Simulation summary

Within PBEsol+D3(BJ), bismuth orthoborate in P21/c (remark: doubtful: it includes the strain energy of another functional's geometry) is found to have a heat of formation of -1.86 eV/atom.

ordered PtSe0.75S0.25 in P-1 was studied in r2SCAN meta-GGA, where its cell volume per atom equals 19.2 Å^3/atom.

Within r2SCAN meta-GGA, a neutral platinum vacancy in Ta4Pt in I4/m (cell size N_atoms = 25) is found to have a DOS within ~0.4 eV of E_F of 0.763 states/eV per atom.

Hf6Sb2As (10-10) in P-62m (19.4 Å thick) was studied in DFT (PBEsol), where its WF equals 4.04 eV.

Within HSE06 hybrid DFT, TiRhAs in F-43m is found to have a computed band gap E_g of 1.65 eV.

A neutral zirconium vacancy (site 1 of 2) in Zr3Pt4Sb4 in I-42m (cell size N_atoms = 33) was studied in HSE06 hybrid DFT, where its computed widest DOS gap near the Fermi level E_F equals 0.600 eV and its computed electronic gap between occupied and empty levels equals 0.000 eV.

ordered Zr0.5Ti1.5N (010) in Amm2 (13.9 Å thick) was studied in HSE06 hybrid DFT, where its DOS within ~0.2 eV of E_F equals 0.382 states/eV per atom.

PdAu2In3Sn in P-1 was studied in PET-OMAD-S (machine-learned potential), where its cell volume per atom equals 21.6 Å^3/atom.

TiIrPdCu in F-43m was studied in rev-vdW-DF2, where its computed band gap E_g equals 0.00 eV.

A (110) film of Hf5In3 (about 11 Å thick ({100} on the underlying cubic axes), with Mg for the outermost In) was studied in HSE06 hybrid DFT, where its DOS within ~0.2 eV of E_F equals 0.839 states/eV per atom.

Li2UTe3 (010) in C2/m (6.4 Å thick) was studied in r2SCAN+SOC (remark: doubtful: the cells may be in different spin or electronic states, so their differences needn't come from the stated change), where its magnetic moment per atom equals 0.32 μ_B/atom.

Within HSE06 hybrid DFT, MgVN2 (10-10) in R-3m (6.7 Å thick) is found to have a magnetic moment per atom of 0.25 μ_B/atom.

Within EAM (force field), Fe2Pt3Al (010) in Cmmm (11.7 Å thick) is found to have a surface energy σ of 2.17 J m⁻².

Within DFT-LDA, TaRhNiCu (100) in I-4m2 (7.6 Å thick) (remark: doubtful: it includes the strain energy of another functional's geometry) is found to have a surface energy σ of 2.94 J m⁻².

Chlorine on the tellurium site (site 4 of 4) in Sb4AsTe7 in P-3m1 (doped with 14.3% chlorine) was studied in r2SCAN+D3(BJ), where its DOS within ~0.4 eV of E_F equals 0.349 states/eV per atom.

Within r2SCAN+D3(BJ), nitrogen on the oxygen site in lanthanum yttriate in P-6m2 (sublattice concentration 1/18) is found to have a net μ_spin per cell of 1 μB and a maximum atom-resolved spin moment of 0.755 μB.

ordered Mg0.75Zn0.25O (010) in Cm (8.2 Å thick) was studied in r2SCAN meta-GGA, where its valence band maximum below the vacuum level equals 5.72 eV.

TaCoNi2 (100) in I-4m2 (5.4 Å thick) was studied in r2SCAN meta-GGA, where its WF equals 4.48 eV.

Barium on the lanthanum site in rhombohedral perovskite lanthanum chromium oxide (sublattice concentration 1/8) was studied in DFT (PBEsol) (remark: doubtful), where its net μ_spin per cell equals 0.001 μB and its maximum atom-resolved spin moment equals 2.062 μB.

Mn3Au4 in I4/mmm was studied in WC (remark: not the ground state), where its DOS within ~0.4 eV of E_F equals 0.583 states/eV per atom, its spin polarisation near the Fermi level equals -37.56 % and its maximum atom-resolved spin moment equals 3.716 μB.

Within r2SCAN meta-GGA, Co3Pd2Ni3 in Pmmm is found to have a computed band gap E_g of 0.00 eV.

Within PET-OMat-S (machine-learned potential), TaW4Mo4 in I4/mmm is found to have an elastic stiffness constant C44 of 112.2 GPa, a Voigt-Reuss-Hill Poisson ratio ν_VRH of 0.298, a v_L (polycrystal) of 5.397 km s⁻¹, a transverse elastic wave velocity in the polycrystal of 2.896 km s⁻¹ and a θ_D from the mean sound velocity of 380.6 K.

A neutral palladium antisite on the gold site in Pd2AuAg2In2 in C2/m (cell size N_atoms = 28) was studied in vdW-DF3-opt1, where its DOS within ~0.4 eV of E_F equals 0.345 states/eV per atom.

A 2D form of SrPb2O2Cl2 in C2/m (1 ML) was studied in r2SCAN meta-GGA, where its computed band gap E_g equals 3.53 eV.